DFT results

At the r2SCAN level, Be on Ga's site next to Zr on Ga's site in beta-Ga2O3 in C2/m (charge 0, on the Ga site with 4 O at 1.84 to 1.87 Å and the Ga site with 6 O at 1.94 to 2.08 Å) (remark: such values missed their lab check) shows an initial-state O 1s binding-energy shift from the perfect crystal (one atom 3.2 Å from the defect's centre) of 0.10 eV and an initial-state O 1s binding-energy shift from the perfect crystal (one atom 3.8 Å from the defect's centre) of -0.03 eV.